HSE06 hybrid DFT run on ReTl2Cl6(1 1 1) in Fm-3m, cubic, thickness t = 22.5 Å (remark: not the ground state) finished: surface energy = 0.04 J/m²
DFT (PBEsol) run on Mo2Ge3 in C2/m, monoclinic finished: lowest optical phonon at the zone centre (negative if imaginary) = 78.80 cm⁻¹
r2SCAN meta-GGA run on chromium monogermanide (CrGe) in P6/mmm, hexagonal, (10-10) surface plane, thickness t = 18.6 Å finished: mean distance to the nearest neighbour = 2.439 Å, distance between the film's outermost nuclei = 17.34 Å, shortest distance between two atoms = 2.295 Å
DFT (PBEsol) run on ScZrAl in I4mm, (100) surface, 11.0 Å film finished: work function = 3.56 eV
MEAM (force field) run on AlFe2(0 0 1) in I4_1/amd, tetragonal, thickness t = 16.7 Å finished: surface energy = 1.82 J/m²
PBEsol+D3 run on cadmium telluride (CdTe) in Pmmn, orthorhombic, (0 0 1) surface plane, thickness t = 13.8 Å (remark: doubtful: it includes the strain energy of another functional's geometry) finished: surface energy = 0.45 J/m²
DFT (PBEsol) run on CoY2MgO6(11-20) in R-3, rhombohedral, thickness t = 5.4 Å finished: work function = 5.62 eV
r²SCAN+rVV10 run on NbZr4C5 in I4/mmm, tetragonal, W substitutional on Zr (site 2 of 2), 12.5% W substitution finished: density of states within about 0.4 eV of the Fermi level = 0.266 states/eV per atom
r²SCAN+D4 run on ZIS (ZnIn2S4) in R3m, rhombohedral, 2D form, number of layers: 1 (remark: doubtful) finished: ionization potential = 4.08 eV
TASK run on tetragonal PTO in P4mm, tetragonal finished: median energy of the optical transitions = 7.737 eV
r2SCAN meta-GGA run on MoV4Zr in F-43m, cubic, Ta substitutional on vanadium, site fraction 1/16 finished: lattice constant a = 7.188 Å, mean distance from the doped site to its 6 nearest neighbours = 2.617 Å, change in volume per atom = 1.519 %
DFT-LDA run on InCdLiSe3 in P1, triclinic finished: theoretical band gap = 1.05 eV
DFT (PBEsol) run on ZnPtSr(11-20) in P-6m2, hexagonal, thickness t = 8.6 Å (remark: doubtful) finished: density of states within about 0.2 eV of the Fermi level = 0.442 states/eV per atom
WC run on Sr3P2 in P-3m1 finished: theoretical smallest direct gap = 1.095 eV
r2SCAN meta-GGA run on CuZnO2 in P4/mmm, tetragonal finished: density of states within about 0.4 eV of the Fermi level = 0.361 states/eV per atom
WC run on Ti2TaSn in P4/mmm, (110) surface, 4.8 Å film finished: work function = 4.60 eV
DFT (PBEsol) run on Sn4AgAuPd2 in P-3m1, trigonal, neutral C in an interstitial position, 32-atom simulation cell finished: density of states within about 0.4 eV of the Fermi level = 0.379 states/eV per atom
HSE12 run on Mo6Nb in R-3, rhombohedral, neutral Nb vacancy, 35-atom simulation cell finished: density of states within about 0.4 eV of the Fermi level = 0.424 states/eV per atom
DFT (PBEsol) run on antiperovskite tetracobalt nitride, Se substitutional on N, site fraction 1/8 finished: density of states within about 0.4 eV of the Fermi level = 1.178 states/eV per atom, spin polarisation near the Fermi level = -67.51 %, net spin moment of the cell = 46.16 μB, largest spin moment on one atom = 1.944 μB
rMS-RPBEl run on Ba3In2Bi4, (010) film, about 7 Å thick (on the ordered crystal's own axes) finished: electron affinity = 2.91 eV
HSE06 hybrid DFT run on Na3LiCu2As2 in Pm (remark: doubtful: it includes the strain energy of another functional's geometry) finished: energy of formation = -0.47 eV per atom
DFT (PBEsol) run on Co4Ni in Immm, (001) surface, 12.2 Å film finished: net moment = 1.45 μB per atom
PET-OMat-S (machine-learned potential) run on Ti4Ta4W3 in C2/m finished: energy of formation = -0.01 eV per atom
r2SCAN meta-GGA run on gadolinium cuprate (Gd2CuO4) in I4/mmm, tetragonal finished: density of states within about 0.4 eV of the Fermi level = 0.114 states/eV per atom, spin polarisation near the Fermi level = 4.01 %, largest spin moment on one atom = 6.911 μB
rev-vdW-DF2 run on CuP2BiSe6 in R-3, rhombohedral, 2D form, number of layers: 1 finished: mean electron mass = 0.14 electron masses
rev-vdW-DF2 run on AlInS2Se in Cmc2_1, orthorhombic finished: mean electron mass = 0.21 electron masses
r2SCAN meta-GGA run on Zn4HgSSe4 in F222, orthorhombic finished: theoretical band gap = 1.13 eV
PBEsol+SOC run on NbVO4(1 1 0) in C2/m, monoclinic, thickness t = 3.7 Å finished: net moment = 0.33 μB per atom
HSE12 run on In2CuPSe2(1 0 0) in I-4m2, tetragonal, thickness t = 10.3 Å (remark: doubtful) finished: theoretical band gap = 0.79 eV
DFT (PBEsol) run on WPO5 in C2/c, monoclinic, N substitutional on O (site 3 of 3), site fraction 1/20 finished: substitution energy = 2.39 eV
PET-OMat-S (machine-learned potential) run on AlIn4BP4As2 in P1, triclinic finished: volume = 23.2 Å³ per atom
HSEsol run on TaBa2S2Se2(1 0 0) in I4/mmm, tetragonal, thickness t = 4.8 Å (remark: doubtful: it includes the strain energy of another functional's geometry) finished: surface energy = 0.52 J/m²